{"compound": "HfPdS6Ti2", "space_group": "R-3, #148", "method": "r²SCAN", "shear modulus μ [GPa]": 34, "Young modulus [GPa]": 87}